Computed values

amorphous SiO2 with 4.1 OH/nm², reaction O-H* + Mo(PhEt)2 → O-Mo(PhEt)(PhEt·H)* (Mo(PhEt)2 = bis(ethylbenzene)molybdenum) at a full inhibitor layer of acetic acid (bound by AcOH + OH* → C2H3O2* + H2O; 3.4 per nm²), surface cell area 1.45 nm² / optB88-vdW//r²SCAN+rVV10 (remark: not checked against measurements; a spectator ligand has slipped on or left its metal; one patch of a glass that a learned potential made; the slab has a lower form) / transition-state energy (relative to the separated reactants): 0.87 eV / activation barrier (from the adsorbed state): 1.85 eV / shift of the transition-state energy by the inhibitor (inhibited less uninhibited surface, each at its best site): 1.37 eV / reaction energy (from the separated reactants to the adsorbed products): 0.89 eV
zinc(II) oxide (ZnO), oxygen divacancy (V_O–V_O), spin magnetic moments of 0 and 1 μB in charge states +2 and +1, respectively / DD-r²SCAN (remark: one charge is never the lowest (negative U); such values missed their lab check) / vertical photoionization energy (electron release from charge +1): 1.99 eV / vertical emission energy if radiative (hole capture at charge +1): 1.36 eV
Si–Ge bond cleavage in SiH2(GeH3)-GeH3 (a cluster model of SiGe) by aqueous F⁻ in the presence of NH4⁺, 1 M pre-complexed etchant, +3 explicit H2O, direct reaction, no adduct formed / ωB97M-V/SMD//B3LYP-D4 (remark: this method missed its lab check; the change with temperature is unreliable; rough, as its top isn't a saddle; a lower path may exist; ωB97M-V's barriers for Ge and SiGe are far above those from measured etch rates) / Gibbs energy barrier at 80 °C (largest rise from the reactants or any minimum reached first): 98.0 kJ/mol / log10 of the Eyring rate per bond in s⁻¹ (80 °C, 1 mol/L of preassociated etchant): -1.6
wurtzite Ga0.75Sc0.25N with In on 8.33% of the cation sites, stress-free, one quasi-random Ga32Sc12In4N48 cell, uniform polarization reversal through the layered hexagonal structure / r2SCAN (remark: not checked against measurements) / switching barrier: 270.1 meV per formula unit / energy of the reversed state relative to the start, with the dopants left in place: 5.9 meV per formula unit / spontaneous polarization (half the charge switched along c): 119.2 μC/cm²